r²SCAN ΔSCF on r²SCAN+rVV10 geometries run on hydroxylated α-Al2O3(0001) surface with 15.3 bridging OH groups per nm², Ga atom (bonded to Cl, and to O of the surface) of intact adsorbed GaCl, adsorbate coverage of 0.73 per nm² (remark: not checked against measurements; partly dissociated, with a bond stretched by over 18%) finished: ΔBE(Ga 2p3/2) vs. Ga bonded to Cl in GaCl(g) = -3.74 eV, ΔBE_initial(Ga 2p3/2) vs. Ga bonded to Cl in GaCl(g) = -2.37 eV, screening term in ΔEB(Ga 2p3/2) relative to Cl-bound Ga in GaCl(g) = -1.37 eV
r²SCAN ΔSCF on r²SCAN+rVV10 geometries run on a-InGaZnO4 (6.9 OH/nm²), surface Ga atom (bonded to 3 O, and to F of the adsorbate; 1.3 Å below the adsorbate-free surface's top heavy atom) beside reacted F2 (split into F (on Ga and Zn) and F (on Ga)), adsorbate coverage of 0.86 per nm² (remark: its lab check passed, but had no case like this; one small patch, and a learned potential made the glass; the surface is metastable, as it has a lower form; other products may be lower) finished: Ga 2p3/2 core-level shift with respect to the substrate line = 0.79 eV, Ga 2p3/2 initial-state shift vs. the substrate line = 0.17 eV, Ga 2p3/2 final-state shift vs. the substrate line = 0.62 eV
RPBE ΔSCF on r²SCAN+rVV10 geometries run on bare Ir(111), Ga atom (in CH3Ga; bonded to C, and to 3 Ir of the surface) of reacted GaMe3 (split into CH3Ga (on Ir) and 2 × CH3 (on Ir)), coverage 0.98 per nm² (remark: not checked against measurements; other products may be lower) finished: core-level Ga 2p3/2 binding-energy shift (relative to Ga bonded to 3 C in gaseous GaMe3, after adding the adsorbate-free surface's work function) = -1.52 eV
r²SCAN ΔSCF on r²SCAN+rVV10 geometries run on (110)-oriented GaAs whose outermost Ga atoms each carry one OH and whose outermost As atoms each carry one H, surface Ga atom (bonded to O and 3 As; 1.4 Å below the surface's top heavy atom; one of 6 alike) (remark: its lab check passed, but had no case like this; the surface is metastable, as it has a lower form) finished: Ga 2p3/2 core-level shift with respect to the substrate line = 0.04 eV, Ga 2p3/2 initial-state shift vs. the substrate line = -0.42 eV, Ga 2p3/2 final-state shift vs. the substrate line = 0.46 eV